low-density amorphous InGaZnO4 (5.53 g/cm³), In atom (neighbours O at 2.01, 2.06, 2.07 and 2.13 Å; nearest metal In at 3.18 Å; 3.41 Å from the defect) at an O vacancy (charge +1; the missing O was bonded to 1 In, 1 Ga and 1 Zn; nearest metals In at 2.3 Å, Zn at 2.3 Å, Ga at 2.6 Å, Zn at 3.2 Å and Zn at 3.4 Å)
functional: LAK on r2SCAN geometries
remark: not checked against measurements; a learned potential made the glass; it may ionize in a larger cell; the isotropic part lacks core polarization
isotropic ¹¹⁵In hyperfine coupling: 103 MHz
principal ¹¹⁵In hyperfine value (smallest in size): 101 MHz
principal ¹¹⁵In hyperfine value (middle in size): 103 MHz
principal ¹¹⁵In hyperfine value (largest in size): 106 MHz

amorphous In-Ga-Zn oxide (In:Ga:Zn = 5:1:6), In atom (neighbours O at 2.07, 2.09, 2.11, 2.17 and 2.17 Å; nearest metal Zn at 3.08 Å; 2.55 Å from the defect) at interstitial H (charge 0; as H on metal; nearest metals Zn at 1.7 Å, Zn at 2.0 Å, Zn at 2.5 Å, In at 2.6 Å and Zn at 3.0 Å)
functional: r²SCAN
remark: a learned potential made the glass; the structure isn't a minimum in HSE06; this method's Ga and In couplings were 30 to 70% too small in two measured radicals; the isotropic part lacks core polarization; this form is never the stable one in HSE06
isotropic ¹¹⁵In hyperfine coupling: -47.9 MHz
principal ¹¹⁵In hyperfine value (smallest in size): -46.7 MHz
principal ¹¹⁵In hyperfine value (middle in size): -47.0 MHz
principal ¹¹⁵In hyperfine value (largest in size): -49.9 MHz

amorphous In-Ga-Zn-O (In:Ga:Zn = 1:1:2), In atom (neighbours O at 2.07, 2.08, 2.11 and 2.12 Å; nearest metal Zn at 2.91 Å; 4.34 Å from the defect) at an O vacancy holding one H (charge 0; as H on metal; the missing O was bonded to 1 In, 1 Ga and 2 Zn; nearest metals In at 2.0 Å, In at 2.0 Å, Zn at 2.1 Å, Ga at 2.6 Å and Zn at 3.3 Å)
functional: LAK on r2SCAN geometries
remark: not checked against measurements; a learned potential made the glass; it may ionize in a larger cell; the isotropic part lacks core polarization; this form is never the stable one in HSE06
isotropic ¹¹⁵In hyperfine coupling: 130 MHz
principal ¹¹⁵In hyperfine value (smallest in size): 129 MHz
principal ¹¹⁵In hyperfine value (middle in size): 129 MHz
principal ¹¹⁵In hyperfine value (largest in size): 132 MHz

amorphous In-Ga-Zn-O (In:Ga:Zn = 1:3:2), In atom (neighbours O at 2.10, 2.13, 2.19, 2.27 and 2.45 Å; H at 1.99 Å; nearest metal Ga at 3.00 Å; 1.99 Å from the defect) at an O vacancy holding one H (charge 0; as H on metal; the missing O was bonded to 1 In and 2 Ga; nearest metals Ga at 1.6 Å, Ga at 1.9 Å, In at 2.5 Å, Zn at 3.3 Å and In at 3.5 Å)
functional: LAK on r2SCAN geometries
remark: not checked against measurements; a learned potential made the glass; it may ionize in a larger cell; the isotropic part lacks core polarization; this form is never the stable one in HSE06
isotropic ¹¹⁵In hyperfine coupling: 691 MHz
principal ¹¹⁵In hyperfine value (smallest in size): 656 MHz
principal ¹¹⁵In hyperfine value (middle in size): 656 MHz
principal ¹¹⁵In hyperfine value (largest in size): 759 MHz

indium zinc oxide (amorphous, 1 In per 3 Zn), In atom (neighbours O at 2.04, 2.04, 2.11 and 2.22 Å; nearest metal Zn at 2.96 Å; 2.32 Å from the defect) at an O vacancy (charge +1; the missing O was bonded to 2 In and 1 Zn; nearest metals Zn at 1.8 Å, In at 2.2 Å, In at 2.3 Å, Zn at 3.2 Å and Zn at 3.3 Å)
functional: LAK on r2SCAN geometries
remark: not checked against measurements; a learned potential made the glass; it may ionize in a larger cell; the isotropic part lacks core polarization; this form is never the stable one in HSE06
isotropic ¹¹⁵In hyperfine coupling: 103 MHz
principal ¹¹⁵In hyperfine value (smallest in size): 93.0 MHz
principal ¹¹⁵In hyperfine value (middle in size): 93.0 MHz
principal ¹¹⁵In hyperfine value (largest in size): 121 MHz

indium gallium oxide (amorphous, 1 In per 1 Ga), In atom (neighbours O at 2.04, 2.07, 2.11, 2.15 and 2.31 Å; nearest metal Ga at 3.03 Å; 5.08 Å from the defect) at an O vacancy (charge +1; the missing O was bonded to 2 In and 1 Ga; nearest metals In at 2.0 Å, In at 3.0 Å, Ga at 3.1 Å, Ga at 3.2 Å and Ga at 3.3 Å)
functional: LAK on r2SCAN geometries
remark: not checked against measurements; a learned potential made the glass; the isotropic part lacks core polarization; this form is never the stable one in HSE06
isotropic ¹¹⁵In hyperfine coupling: 110 MHz
principal ¹¹⁵In hyperfine value (smallest in size): 107 MHz
principal ¹¹⁵In hyperfine value (middle in size): 108 MHz
principal ¹¹⁵In hyperfine value (largest in size): 117 MHz

amorphous In-Ga-Zn-O (In:Ga:Zn = 1:4:1), In atom (neighbours O at 2.03, 2.16 and 2.25 Å; nearest metal Ga at 2.83 Å; 2.94 Å from the defect) with the most spin in its sphere at an O vacancy holding one H (charge 0; as H on metal; the missing O was bonded to 3 Ga; nearest metals Ga at 1.8 Å, Ga at 2.0 Å, Ga at 2.3 Å, In at 2.9 Å and Zn at 3.1 Å)
functional: r²SCAN
remark: not checked against measurements; a learned potential made the glass; the structure isn't a minimum in HSE06; this method's Ga and In couplings were 30 to 70% too small in two measured radicals; the isotropic part lacks core polarization; this form is never the stable one in HSE06
isotropic ¹¹⁵In hyperfine coupling: 5017 MHz
principal ¹¹⁵In hyperfine value (smallest in size): 4935 MHz
principal ¹¹⁵In hyperfine value (middle in size): 4939 MHz
principal ¹¹⁵In hyperfine value (largest in size): 5176 MHz

In2O3 (amorphous), In atom (neighbours O at 2.01, 2.07, 2.09, 2.13 and 2.61 Å; nearest metal In at 3.33 Å; 2.3 Å from the defect) at an O vacancy (charge +1; the missing O was bonded to 4 In; nearest metals In at 1.9 Å, In at 2.2 Å, In at 2.3 Å, In at 2.6 Å and In at 3.6 Å)
functional: LAK on r2SCAN geometries
remark: not checked against measurements; a learned potential made the glass; it may ionize in a larger cell; the isotropic part lacks core polarization; this form is never the stable one in HSE06
isotropic ¹¹⁵In hyperfine coupling: 90.0 MHz
principal ¹¹⁵In hyperfine value (smallest in size): 82.0 MHz
principal ¹¹⁵In hyperfine value (middle in size): 84.0 MHz
principal ¹¹⁵In hyperfine value (largest in size): 103 MHz

amorphous In-Ga oxide (In:Ga = 1:2), In atom (neighbours O at 2.02, 2.08, 2.15, 2.16 and 2.24 Å; nearest metal Ga at 3.35 Å; 3.83 Å from the defect) at an O vacancy (charge +1; the missing O was bonded to 1 In and 2 Ga; nearest metals Ga at 1.5 Å, Ga at 2.1 Å, In at 2.2 Å, Ga at 3.4 Å and Ga at 3.4 Å)
functional: LAK on r2SCAN geometries
remark: not checked against measurements; a learned potential made the glass; the isotropic part lacks core polarization; this form is never the stable one in HSE06
isotropic ¹¹⁵In hyperfine coupling: -15.6 MHz
principal ¹¹⁵In hyperfine value (smallest in size): -15.3 MHz
principal ¹¹⁵In hyperfine value (middle in size): -15.6 MHz
principal ¹¹⁵In hyperfine value (largest in size): -15.9 MHz

amorphous In-Zn oxide (In:Zn = 1:1), In atom (neighbours O at 2.14, 2.22, 2.23, 2.24, 2.26 and 2.29 Å; nearest metal Zn at 2.91 Å; 4.82 Å from the defect) at an O vacancy (charge +1; the missing O was bonded to 1 In and 2 Zn; nearest metals Zn at 1.7 Å, Zn at 1.9 Å, In at 2.4 Å, In at 3.4 Å and Zn at 3.6 Å)
functional: r²SCAN
remark: not checked against measurements; a learned potential made the glass; it may ionize in a larger cell; this method's Ga and In couplings were 30 to 70% too small in two measured radicals; the isotropic part lacks core polarization; this form is never the stable one in HSE06
isotropic ¹¹⁵In hyperfine coupling: 113 MHz
principal ¹¹⁵In hyperfine value (smallest in size): 112 MHz
principal ¹¹⁵In hyperfine value (middle in size): 112 MHz
principal ¹¹⁵In hyperfine value (largest in size): 115 MHz

amorphous In-Ga-Zn-O (In:Ga:Zn = 2:1:1), In atom (neighbours O at 2.05, 2.05, 2.15, 2.16 and 2.29 Å; nearest metal Zn at 2.98 Å; 5.14 Å from the defect) at an O vacancy (charge +1; the missing O was bonded to 2 In and 1 Ga; nearest metals Ga at 1.8 Å, In at 2.1 Å, In at 2.4 Å, In at 2.8 Å and Ga at 3.4 Å)
functional: LAK on r2SCAN geometries
remark: not checked against measurements; a learned potential made the glass; the isotropic part lacks core polarization; this form is never the stable one in HSE06
isotropic ¹¹⁵In hyperfine coupling: 62.3 MHz
principal ¹¹⁵In hyperfine value (smallest in size): 60.0 MHz
principal ¹¹⁵In hyperfine value (middle in size): 60.0 MHz
principal ¹¹⁵In hyperfine value (largest in size): 66.8 MHz

amorphous In-Ga-Zn oxide (In:Ga:Zn = 2:1:2), In atom (neighbours O at 2.16, 2.18, 2.18, 2.18 and 2.22 Å; nearest metal Zn at 3.05 Å; 1.96 Å from the defect) with the most spin in its sphere at an O vacancy (charge +1; the missing O was bonded to 2 In and 1 Zn; nearest metals In at 2.0 Å, In at 2.1 Å, Zn at 2.3 Å, Zn at 2.9 Å and Ga at 3.6 Å)
functional: LAK on r2SCAN geometries
remark: not checked against measurements; a learned potential made the glass; it may ionize in a larger cell; the isotropic part lacks core polarization; this form is never the stable one in HSE06
isotropic ¹¹⁵In hyperfine coupling: 1748 MHz
principal ¹¹⁵In hyperfine value (smallest in size): 1693 MHz
principal ¹¹⁵In hyperfine value (middle in size): 1695 MHz
principal ¹¹⁵In hyperfine value (largest in size): 1854 MHz

indium zinc oxide (amorphous, 1 In per 5 Zn), In atom (neighbours O at 2.13, 2.15, 2.17, 2.18, 2.19 and 2.22 Å; nearest metal Zn at 2.86 Å; 4.42 Å from the defect) at interstitial H (charge 0; as H on metal; nearest metals Zn at 1.8 Å, In at 2.0 Å, Zn at 2.8 Å, Zn at 2.9 Å and Zn at 3.0 Å)
functional: HSE06 on r2SCAN geometries
remark: a learned potential made the glass; the structure isn't a minimum in HSE06; this method's Ga and In couplings were 30 to 70% too small in two measured radicals; the isotropic part lacks core polarization; this form is never the stable one in HSE06
isotropic ¹¹⁵In hyperfine coupling: -17.7 MHz
principal ¹¹⁵In hyperfine value (smallest in size): -14.8 MHz
principal ¹¹⁵In hyperfine value (middle in size): -19.1 MHz
principal ¹¹⁵In hyperfine value (largest in size): -19.3 MHz

amorphous In-Ga-Zn oxide (In:Ga:Zn = 3:2:1), In atom (neighbours O at 2.07, 2.09, 2.12 and 2.40 Å; nearest metal Ga at 2.92 Å; 2.31 Å from the defect) with the most spin in its sphere at an O vacancy holding one H (charge 0; as H on metal; the missing O was bonded to 3 In; nearest metals In at 2.0 Å, In at 2.3 Å, In at 2.5 Å, In at 3.0 Å and In at 3.5 Å)
functional: r²SCAN
remark: not checked against measurements; a learned potential made the glass; it may ionize in a larger cell; this method's Ga and In couplings were 30 to 70% too small in two measured radicals; the isotropic part lacks core polarization; this form is never the stable one in HSE06
isotropic ¹¹⁵In hyperfine coupling: 2539 MHz
principal ¹¹⁵In hyperfine value (smallest in size): 2480 MHz
principal ¹¹⁵In hyperfine value (middle in size): 2484 MHz
principal ¹¹⁵In hyperfine value (largest in size): 2654 MHz

amorphous In-Ga-Zn-O (In:Ga:Zn = 3:1:2), In atom (neighbours O at 2.05, 2.08, 2.08, 2.25 and 2.41 Å; nearest metal Zn at 2.85 Å; 5.02 Å from the defect) at an O vacancy holding one H (charge 0; as H on metal; the missing O was bonded to 2 In, 1 Ga and 1 Zn; nearest metals Zn at 1.9 Å, Ga at 2.0 Å, In at 2.1 Å, In at 2.2 Å and Ga at 3.7 Å)
functional: HSE06 on r2SCAN geometries
remark: not checked against measurements; a learned potential made the glass; it may ionize in a larger cell; this method's Ga and In couplings were 30 to 70% too small in two measured radicals; the isotropic part lacks core polarization; this form is never the stable one in HSE06
isotropic ¹¹⁵In hyperfine coupling: 94.0 MHz
principal ¹¹⁵In hyperfine value (smallest in size): 93.0 MHz
principal ¹¹⁵In hyperfine value (middle in size): 93.0 MHz
principal ¹¹⁵In hyperfine value (largest in size): 95.0 MHz

amorphous In-Ga-Zn-O (In:Ga:Zn = 1:2:1), In atom (neighbours O at 2.03, 2.10, 2.13, 2.23 and 2.31 Å; nearest metal Ga at 2.86 Å; 4.9 Å from the defect) at an O vacancy holding one H (charge 0; as H on metal; the missing O was bonded to 1 In and 2 Ga; nearest metals Ga at 1.9 Å, In at 2.1 Å, Ga at 2.6 Å, Zn at 2.7 Å and In at 3.3 Å)
functional: LAK on r2SCAN geometries
remark: not checked against measurements; a learned potential made the glass; the isotropic part lacks core polarization; this form is never the stable one in HSE06
isotropic ¹¹⁵In hyperfine coupling: 68.6 MHz
principal ¹¹⁵In hyperfine value (smallest in size): 64.5 MHz
principal ¹¹⁵In hyperfine value (middle in size): 65.3 MHz
principal ¹¹⁵In hyperfine value (largest in size): 75.9 MHz